DFT (PBEsol) gives Fe14CoAl (space group Cmmm) an average current spin polarisation with electron–phonon scattering alone of 58 %, a highest spin polarisation of the phonon-limited conductivity along any direction of 65 %, a magnitude of the mean phonon-limited current spin polarization of 58 % and an e-ph-limited resistivity at room temperature, minimised over current direction of 18.96 μΩ·cm.

r2SCAN with independent particles and HSE06's gap, where absorption reaches 1 per μm predicts that chalcopyrite CuGaSe2 (space group I-42d) has an optical absorption edge taken at α = 1 μm⁻¹ of 1.44 eV.

r2SCAN meta-GGA predicts that SnRh2La2(11-1) surface (space group C2/c, no. 15) has a surface energy γ of 1.02 J/m².

r2SCAN meta-GGA gives InScO3 (space group P63cm, no. 185) a ρ of 5.47 g/cm³, an E_compound − E_competing phases of 123 meV atom⁻¹ and a cohesion energy of 5.72 eV/atom.